Calculated properties

| compound | symmetry | theory | result |
|---|---|---|---|
| InZr | P4/mmm, #123 | DFT (r2SCAN) | λ⟨ω²⟩ (r2SCAN, with any SOC correction) 92 meV²; logarithmic average phonon frequency ω<sub>log</sub> in r2SCAN, including any spin-orbit correction 14.2 meV |
| Fe<sub>5</sub>Ir<sub>3</sub> | R-3m, #166 | r2SCAN, with independent particles | extinction coefficient κ of the film at a wavelength of 365 nm 3.26; film RI at 365 nm 2.41 |
| lithium dihydrogen phosphate (LiH<sub>2</sub>PO<sub>4</sub>) | Pna2<sub>1</sub>, #33 | the Bethe-Salpeter equation (on r2SCAN's bands) | S<sub>1</sub> exciton binding energy (BSE) 1.315 eV; ΔE<sub>ST</sub> 260.9 meV; lowest bright exciton oscillator strength for optimally polarised light 0.35 per nm³; total oscillator strength f<sub>tot</sub> of the first bright exciton 0.12 per nm³; energy of the first non-dark singlet exciton relative to the lowest singlet 0.000 meV; energy of the first bright exciton relative to the lowest singlet exciton 348 meV |
| MnO<sub>6</sub>Tl<sub>3</sub> | R-3, #148 | DFT (r2SCAN) | net spin moment 0.08 Bohr magnetons per atom |